{"compound": "CuBi3O6", "space_group": "#10", "method": "LAK", "calculated bandgap [eV]": 0.76}
{"compound": "LiSeSbS", "space_group": "Pm", "system": "+1.5% shear strain between [001] and [010]", "method": "HSE06 hybrid DFT", "remark": "doubtful: the k-points may have missed a band edge, or a crossing of bands", "calculated bandgap [eV]": 0.21}
{"compound": "Sn5SSe3Te", "space_group": "R3m", "system": "-0.75% uniaxial strain along [0001]", "method": "LAK", "calculated bandgap [eV]": 0.00}
{"compound": "Sc6Al2CN", "space_group": "#225", "system": "uniaxially strained by +2.4% along [111], zero transverse strain", "method": "DFT (PBEsol)", "calculated bandgap [eV]": 0.00}
{"compound": "In3Al2GaSb6", "space_group": "#157", "system": "biaxially strained by +0.75% in the (0001) plane", "method": "revTPSS", "calculated bandgap [eV]": 0.23}
{"compound": "Ta2HfW3", "space_group": "#65", "method": "HSE06 hybrid DFT", "calculated bandgap [eV]": 0.00}
{"compound": "Mg3PtZn3Ge2", "space_group": "P-62m", "method": "HSE06 hybrid DFT", "calculated bandgap [eV]": 0.00}
{"compound": "Ta2Nb2As5P3", "space_group": "P1", "method": "rev-vdW-DF2", "calculated bandgap [eV]": 0.00}
{"compound": "NbCu2Pt", "space_group": "#123", "system": "using the NbRu2Pt cell parameters", "method": "HSE06 hybrid DFT", "calculated bandgap [eV]": 0.00}
{"compound": "SrCdS2O8", "space_group": "#164", "method": "HSE06 hybrid DFT", "calculated bandgap [eV]": 6.08}
{"compound": "Cs2VMnF6", "space_group": "#225", "system": "using the Rb2VMnF6 cell parameters", "method": "HSE06 hybrid DFT", "calculated bandgap [eV]": 4.32}
{"compound": "rock-salt BaO", "system": "pressure: 2 GPa", "method": "HSE06 hybrid DFT", "calculated bandgap [eV]": 3.27, "experimental value": "BaO (rocksalt, Fm-3m) at ambient pressure: band gap 4.0 eV"}
{"compound": "Al4P3N", "space_group": "#221", "method": "HSE06 hybrid DFT", "calculated bandgap [eV]": 0.00}
{"compound": "stannite Cu2CdSnSe4", "space_group": "I-42m", "method": "HSE06 hybrid DFT", "calculated bandgap [eV]": 0.63, "experimental value": "band gap 0.96 eV (tetragonal)"}
{"compound": "BaCa4Cd", "space_group": "#123", "system": "under biaxial strain of +3% in the (001) plane, other dimensions fixed", "method": "HSEsol", "calculated bandgap [eV]": 0.00}
{"compound": "K3H3Br2ClI3", "space_group": "#1", "method": "r2SCAN meta-GGA", "calculated bandgap [eV]": 4.52}
{"compound": "MgZrP2", "space_group": "R-3m", "method": "DFT-LDA", "calculated bandgap [eV]": 0.00}
{"compound": "ilmenite-type ZnTiO3", "space_group": "R-3", "method": "PBEsol+DMFT", "calculated bandgap [eV]": 4.11, "experimental value": "band gap 3.1 eV"}
{"compound": "HfTa3P2", "space_group": "#107", "method": "WC", "calculated bandgap [eV]": 0.00}
{"compound": "LiIn2SbS2", "space_group": "#119", "method": "HSE12", "calculated bandgap [eV]": 0.92}
{"compound": "alpha′-Ag3In", "system": "shear strain of +3.6% between the [110] and [001] directions", "method": "WC", "calculated bandgap [eV]": 0.00}
{"compound": "SnHg3ZnTe5", "space_group": "#160", "method": "PBE0", "calculated bandgap [eV]": 1.20}
{"compound": "YCuTl5", "space_group": "#123", "method": "HSE06 hybrid DFT", "calculated bandgap [eV]": 0.00}
{"compound": "LaNi2As2", "space_group": "#139", "system": "under biaxial strain of +1.5% in the (001) plane, other dimensions fixed", "method": "HSE06 hybrid DFT", "calculated bandgap [eV]": 0.00}